Within r2SCAN+rVV10, the reaction H2O(g) + C2H5* → OH* + C2H6(g) (exchange with a surface group; the molecule's H atom bonds to the surface group's C atom, and the rest of the molecule stays on the surface) at a surface Al atom on otherwise H-covered AlN(0001) (H on three top atoms in four, a neighbouring Al bears H, 1.00 nm² cell) (remark: its k-points omit Γ, so the gap may be too wide; the surface rearranged as it relaxed) is found to have a calculated gap of the thin slab with its surface states (before the step) of 3.95 eV, a calculated gap of the thin slab with its surface states (at the transition state) of 4.27 eV and a calculated gap of the thin slab with its surface states (after the step, with any gaseous product gone) of 4.17 eV.
The etch step (*N)SiF3 + HF(g) → *NH + SiF4(g) (HF breaking the last Si-N back bond, with a neighbouring group of the surface as the proton's relay; once the site has reacted with 2 HF; the site also has a dative bond to *NH2) on β-Si3N4(10-10) with a mixed termination of 4.5 NH2 nm⁻² and 4.5 NH nm⁻² (1.32 nm² cell) was studied in HSE06-D3(BJ)//r2SCAN+rVV10, where its calculated gap of the thin slab with its surface states (before the step) equals 4.70 eV, its highest occupied level of the slab (before the step, relative to vacuum) equals -5.64 eV, its lowest unoccupied level of the slab (before the step, relative to vacuum) equals -0.94 eV, its calculated gap of the thin slab with its surface states (after the step, with any gaseous product gone) equals 4.59 eV, its highest occupied level of the slab (after the step, with any gaseous product gone, relative to vacuum) equals -5.48 eV and its lowest unoccupied level of the slab (after the step, with any gaseous product gone, relative to vacuum) equals -0.89 eV.